Calculated properties

## Cd₃HgSe₂Te₂ (P3m1, No. 156)
rev-vdW-DF2 results
remark: without LO-TO splitting
highest zone-center phonon: 180 cm⁻¹

## NaAlSi (P4/nmm, No. 129)
MS2 results
density of states within about 0.2 eV of the Fermi level: 0.102 states/eV per atom

## HgIn4Sb4S (R3m), -1% uniaxial strain along [1-100]
r2SCAN meta-GGA results
remark: without LO-TO splitting
highest zone-center phonon: 299 cm⁻¹

## SnC (P4₂/mnm, No. 136)
HSE06 hybrid DFT results
density: 6.517 g/cm³
mean distance to the nearest neighbour: 2.149 Å
lattice constant a: 6.124 Å
lattice constant c: 3.552 Å
mean distance from the Sn site to its 4 nearest neighbours: 2.178 Å

## Pt2Pd3 (I4/mmm), +1% biaxial strain in the (110) plane
EAM (force field) results
volume: 14.8 Å³ per atom

## V₃Ru (Cmcm, No. 63), cell parameters taken from Ti₃Ru
HSE06 hybrid DFT results
density of states within about 0.2 eV of the Fermi level: 0.505 states/eV per atom

## IrCu₃ (Pmmm, No. 47)
AM05 results
formation energy: 0.14 eV per atom

## SrCaRuH₆ (F-43m, No. 216)
HSE06 hybrid DFT results
calculated band gap: 3.80 eV

## KRb₃Pd₂O₄ (Cm, No. 8)
HSE06 hybrid DFT results
remark: doubtful: it includes the strain energy of another functional's geometry
energy of mixing from Rb2PdO2 and K2PdO2 in the Immm structure: 3.708 meV/atom

## ZnGa₂HfN₄ (I-42m, No. 121)
DFT-LDA results
remark: doubtful
hole mass (harmonic mean over directions): 2.109 m_e

## WNi (Cmcm, No. 63)
r2SCAN meta-GGA results
density of states within about 0.2 eV of the Fermi level: 0.712 states/eV per atom

## YRh₂GeAs (I4mm, No. 107)
DFT-LDA results
density of states within about 0.2 eV of the Fermi level: 0.588 states/eV per atom